DFT results

Si4CGe3 [Cm], neutral Cu interstitial, 32-atom cell, from the pure elements
functional: PET-OMat-S (machine-learned potential)
formation energy: 0.40 eV

monoclinic Sb₄Se₃S₃ [Cm]
functional: PBEsol+D3
formation energy: -0.34 eV/atom

trigonal GaAlN₂ [P3m1], V_Ga⁰, cell size N_atoms = 36
functional: r²SCAN
remark: doubtful
net spin moment of the cell: 3 μB

orthorhombic BaSrZrTiO₆ [Pmmm]
functional: GGA-PBE
mean electron effective mass: 0.64 m_e

orthorhombic MoVS₄ [Pmma], 2D slab, 1L
functional: PET-MAD-S 1.6 (machine-learned potential)
remark: doubtful: it includes the strain energy of another functional's geometry
formation energy: -1.00 eV/atom

hexagonal LiCoO₂ [P6₃mc], (11-20) surface plane, 5.7 Å thick film
functional: WC
work function: 4.64 eV
experiment: LiCoO2 (R-3m): work function 4.36 eV (p-type)

CuPt-ordered Ga₂PAs, V_P⁰, 28-atom supercell, elemental reference states
functional: PET-OMat-S (machine-learned potential)
formation energy: 2.02 eV

orthorhombic NiGaS₂Br₂ [Pmm2], 2D slab, 1L
functional: r²SCAN
remark: doubtful
net magnetic moment: 0.02 μB/atom

D023 ZrAl3 [I4/mmm], (100) surface, 6.0 Å film
functional: PET-OMAD-S (machine-learned potential)
surface energy: 1.73 J/m2

GaAs, (110) surface plane, 10.0 Å thick film
functional: revPBE
remark: doubtful: it includes the strain energy of another functional's geometry
surface energy: 0.47 J/m2
experiment: surface energy 0.73 J/m² (single crystal, (110) face, indentation bend fracture)

Zr₂AlN MAX phase
functional: PET-OMat-S (machine-learned potential)
volume: 16.6 Å³/atom

PtS [P42/mmc], N substituting for S, under -1% of biaxial strain in the (001) plane, 1 in 16
functional: GGA-PBE
remark: doubtful: it includes the strain energy of another functional's geometry
substitution energy: 2.72 eV